Computed values

Calculations on an N atom (bonded to 2 Si at 1.77 to 1.80 Å and 1 Ga at 1.99 Å; 2.7 Å from the defect's centre; 1.3 Å into the amorphous Si3N4 from the interface at the Ga face (0001) of GaN) at an N vacancy (charge +1; 1.5 Å into the amorphous Si3N4 from the interface at the Ga face (0001) of GaN) in a stack of Si3N4 on the polar faces of GaN with HSE06 (remark: one small model of the interface; a bond of the stack has broken) yield an intrinsic-atomic-orbital (IAO) charge of N (ground state) of -1.03 e.